| compound | symmetry | theory | remark | K/G | compressional wave velocity [km s⁻¹] | transverse speed of sound [km s⁻¹] | mean acoustic wave velocity [km s⁻¹] | Debye temperature [K] | minimum lattice contribution to the thermal conductivity [W/m·K] |
|---|---|---|---|---|---|---|---|---|---|
| trigonal FeRh2O6 | P-31m | r²SCAN+U | metallic, and in good metals electrons carry most of the heat | 2.47 | 6.78 | 3.47 | 3.89 | 531 | 1.6 |